According to rev-vdW-DF2, the band of the Si-H stretch of SiH bonded to three Si (4 modes per cell) at the reacting site before the step Si-H* + Mo(NtBu)2(NMe2)2 → Si-Mo(NtBu)2(NMe2)* + HNMe2 on Si(100)-(2×1), with one H on each dimer atom (1.2 nm² cell) has a mean internuclear distance r of the bonds taking part in the stretch of 1.505 Å. According to GGA-PBEsol, the band of the symmetric Ru-C stretch of CH bonded to two C and Ru (mixed with the Ru-O stretch of OH bonded to Ru and Si; one mode per cell) at the reacting site before the step O-H* + O-Ru(C5H5)* → (O)2Ru* + CpH (earlier: RuCp2 binds at O-H and loses Cp as CpH) on a-SiO2 (4.1 OH/nm²) (1.5 nm² supercell) (remark: one small patch, and a learned potential made the glass) has a mean internuclear distance r of the bonds taking part in the stretch of 2.094 Å.